DFT results

According to PBEsol, intermetallic Co7Pt [Fm-3m, no. 225] has an energy of formation of 0.0 eV/atom.
According to r2SCAN, Al2S2Se [I41md] has an energy of formation of -1.2 eV/atom.